{"formula": "Ni2PF", "sg": "R-3m, No. 166", "xc": "DFT-PBEsol", "a [Å]": 2.823, "length of lattice vector c [Å]": 18.70, "density [g/cc]": 6.460, "mean NN distance [Å]": 2.232}
{"formula": "HfTi2VO8", "sg": "Cmmm, No. 65", "xc": "DFT-PBEsol", "a [Å]": 6.537, "b lattice parameter [Å]": 6.558, "length of lattice vector c [Å]": 5.973, "density [g/cc]": 5.877, "mean NN distance [Å]": 1.942}
{"formula": "zinc-blende ZnTe", "xc": "DFT-PBE", "a [Å]": 6.177, "density [g/cc]": 5.439, "mean NN distance [Å]": 2.675, "experimental value": "a = 6.104 Å (300 K), density 5.7 g/cm³ (zincblende)"}
{"formula": "Sn2CTe6", "sg": "C222", "xc": "DFT-PBE", "a [Å]": 7.181, "b lattice parameter [Å]": 14.40, "length of lattice vector c [Å]": 7.808, "density [g/cc]": 4.174, "mean NN distance [Å]": 2.495, "shortest bond length from Te to its first coordination sphere [Å]": 2.224}